Simulation summary

Crystal	Space group	System	lab value	Functional	Computed band gap [eV]
Ga3PAsSb	Imm2	-	-	GW (G0W0@PBE)	1.01
BiCuO2	P4mm, No. 99	at 8 GPa	-	PBE	0.00
PdCuNa4F8	P-1, No. 2	(100)-plane biaxial strain: +1.6%	-	HSE06	3.36
cubic BaZrO3	Pm-3m	-	band gap 5.3 eV (cubic perovskite)	optB88-vdW	3.12